Computed values

According to DFT (r2SCAN), MnCo3Ga4 in I4/mmm (remark: not an altermagnet) has a degree of spin polarisation of a current flowing in the best direction of 0.00 %, a maximum altermagnetic splitting ΔE_max of 0.00 eV and an average altermagnetic (AM) splitting of opposite-spin bands of 0.000 eV.
At the r2SCAN+U level, ZrVF6 in Fm-3m (remark: not an altermagnet) shows a degree of spin polarisation of a current flowing in the best direction of 0.00 %, a maximum altermagnetic splitting ΔE_max of 0.00 eV and an average altermagnetic (AM) splitting of opposite-spin bands of 0.000 eV.